First-principles data

| Formula | Space group | System | Functional | Remark | Result |
|---|---|---|---|---|---|
| CoPt3Ni2 | C2/m | - | EAM (force field) | - | V/N 12.7 Å³ per atom |
| Mg3Ag3Zn2 | P-1 | - | PBEsol | - | density of states within about 0.4 eV of the Fermi energy 0.266 states/eV per atom |
| tetragonal N<sub>4</sub>Nb<sub>2</sub>TaTi | P4mm | neutral Ti vacancy defect (VTi), cell size N<sub>atoms</sub> = 32 | r2SCAN | - | mean radial shift ⟨Δr⟩ of the defect's first neighbours (negative if inward) 0.051 Å; maximum atomic displacement in the host lattice 0.193 Å |
| cubic VZn<sub>7</sub> | Fm-3m | substitutional Cr on the vanadium site (Cr<sub>V</sub>), 1 of 4 replaced | AM05 | doubtful | density of states within about 0.4 eV of the Fermi energy 0.397 states/eV per atom; spin polarization P close to the Fermi level -0.87 %; total spin magnetic moment of the cell 0.800 μB; largest on-site spin moment 2.282 μB |
| rhombohedral ordered Cd<sub>0.5</sub>Hg<sub>0.5</sub>Se<sub>0.5</sub>Te<sub>0.5</sub> | R3m | neutral Cd vacancy defect (VCd), 28-atom cell, chemical potentials of the pure elements | r2SCAN | - | defect formation energy 2.75 eV |
| LaPtAl | Pnma | (001) surface, 15.6 Å film | HSE06 | - | computed energy gap 0.00 eV |
| tetragonal ordered Ba<sub>0.5</sub>Sr<sub>0.5</sub>LaCo<sub>2</sub>O<sub>5</sub> | I4/mmm | - | SevenNet-l3i5 (machine-learned potential) | - | arithmetic mean of the Voigt and Reuss shear moduli 18.25 GPa; Hill-averaged Young's modulus 52.12 GPa; maximum zone-centre vibrational frequency of the computational cell 446.9 cm⁻¹; excess enthalpy over a mechanical mixture of P4/mmm BaLaCo<sub>2</sub>O<sub>5</sub> and P4/mmm SrLaCo<sub>2</sub>O<sub>5</sub> 1.226 meV/atom; Voigt-Reuss-Hill Poisson ratio ν<sub>VRH</sub> 0.428; longitudinal sound velocity v<sub>l</sub> (polycrystalline) 4.862 km/s |
| hexagonal Si<sub>2</sub>Y | P6/mmm | substitutional Pt on the Si site (PtSi), 1 of 16 replaced | BEEF-vdW | - | density of states within about 0.4 eV of the Fermi energy 0.424 states/eV per atom |